formula, space group, system, functional, remark, result
SrZnMn(PO4)2, P-1, at 600 K, r2SCAN+U, -, lattice thermal conductivity 1.4 W/(m K); isotopically pure lattice thermal conductivity 1.4 W/(m K); lattice thermal conductivity in 100 nm grains 1.3 W/(m K); lattice thermal diffusivity 0.47 mm²/s; isochoric heat capacity 2.99 MJ/(m³ K); heat capacity weighted anharmonic linewidth percent of frequency 6.3
MgSb2Se4, C2/m, at a temperature of 300 K, r2SCAN+rVV10, -, lattice thermal conductivity (a) 1.6 W/(m K); lattice thermal conductivity (b) 3.8 W/(m K); lattice thermal conductivity (c) 0.96 W/(m K)
InN7P4, Pmn21, at a temperature of 300 K, r2SCAN, -, lattice thermal conductivity 6.9 W/(m K); isotopically pure lattice thermal conductivity 7.0 W/(m K); lattice thermal conductivity in 100 nm grains 5.8 W/(m K); lattice thermal diffusivity 3.4 mm²/s; isochoric heat capacity 2.02 MJ/(m³ K); heat capacity weighted anharmonic linewidth percent of frequency 1.0
SbBO3, P21/c, at 600 K, r2SCAN+rVV10, -, lattice thermal conductivity (a) 1.5 W/(m K); lattice thermal conductivity (b) 1.1 W/(m K); lattice thermal conductivity (c) 1.2 W/(m K)
SiTa3, P42/n, at a temperature of 600 K, r2SCAN, "metallic, and in good metals electrons carry most of the heat; by PBEsol, their part is 5.5 W/(m K) at 300 K; the lattice part leaves out scattering by electrons, so may be too high", lattice thermal conductivity (a) 5.3 W/(m K); lattice thermal conductivity (b) 5.3 W/(m K); lattice thermal conductivity (c) 6.1 W/(m K)
Ba3O9Sc2Te, P63mc, at a temperature of 600 K, r2SCAN, -, lattice thermal conductivity 1.4 W/(m K); isotopically pure lattice thermal conductivity 1.4 W/(m K); lattice thermal conductivity in 100 nm grains 1.3 W/(m K); lattice thermal diffusivity 0.53 mm²/s; isochoric heat capacity 2.66 MJ/(m³ K); heat capacity weighted anharmonic linewidth percent of frequency 7.1
pyroxene CaCoGe2O6, -, at a temperature of 300 K, r2SCAN+U, -, lattice thermal conductivity (a) 5.1 W/(m K); lattice thermal conductivity (b) 4.0 W/(m K); lattice thermal conductivity (c) 6.5 W/(m K)
Mn2O6Sr3, R-3c, at a temperature of 300 K, r2SCAN+U, -, lattice thermal conductivity (a) 5.0 W/(m K); lattice thermal conductivity (b) 5.0 W/(m K); lattice thermal conductivity (c) 7.3 W/(m K)
Cu2GeMnS4, I-42m, at a temperature of 300 K, r2SCAN, -, lattice thermal conductivity (a) 6.9 W/(m K); lattice thermal conductivity (b) 6.9 W/(m K); lattice thermal conductivity (c) 6.5 W/(m K)
Zr3Al4C6, R-3m, at 600 K, r2SCAN, "metallic, and in good metals electrons carry most of the heat; by r2SCAN, their part is 20 W/(m K) at 300 K; the lattice part leaves out scattering by electrons, so may be too high", lattice thermal conductivity (a) 13 W/(m K); lattice thermal conductivity (b) 13 W/(m K); lattice thermal conductivity (c) 4.4 W/(m K)
As3Ga2In, Cc, at a temperature of 600 K, r2SCAN+rVV10, -, lattice thermal conductivity (a) 8.0 W/(m K); lattice thermal conductivity (b) 7.2 W/(m K); lattice thermal conductivity (c) 7.5 W/(m K)
As2MnO6, P-31m, at a temperature of 300 K, r2SCAN+U, -, lattice thermal conductivity (a) 18 W/(m K); lattice thermal conductivity (b) 18 W/(m K); lattice thermal conductivity (c) 6.7 W/(m K)
TiVN2, P4/mmm, at 600 K, r2SCAN, "metallic, and in good metals electrons carry most of the heat; the lattice part leaves out scattering by electrons, so may be too high", lattice thermal conductivity 13 W/(m K); isotopically pure lattice thermal conductivity 13 W/(m K); lattice thermal conductivity in 100 nm grains 8.0 W/(m K); lattice thermal diffusivity 3.2 mm²/s; isochoric heat capacity 4.11 MJ/(m³ K); heat capacity weighted anharmonic linewidth percent of frequency 2.7
CaGeO4Zn, Cmcm, at a temperature of 300 K, r2SCAN, -, lattice thermal conductivity 11 W/(m K); isotopically pure lattice thermal conductivity 12 W/(m K); lattice thermal conductivity in 100 nm grains 7.7 W/(m K); lattice thermal diffusivity 4.6 mm²/s; isochoric heat capacity 2.48 MJ/(m³ K); heat capacity weighted anharmonic linewidth percent of frequency 1.9
AsMnRb, P4/nmm, at a temperature of 300 K, r2SCAN+rVV10, -, lattice thermal conductivity (a) 5.6 W/(m K); lattice thermal conductivity (b) 5.6 W/(m K); lattice thermal conductivity (c) 1.6 W/(m K)
Fe2RbS3, Cmcm, at a temperature of 300 K, r2SCAN, -, lattice thermal conductivity 1.6 W/(m K); isotopically pure lattice thermal conductivity 1.6 W/(m K); lattice thermal conductivity in 100 nm grains 1.3 W/(m K); lattice thermal diffusivity 1.0 mm²/s; isochoric heat capacity 1.55 MJ/(m³ K); heat capacity weighted anharmonic linewidth percent of frequency 2.9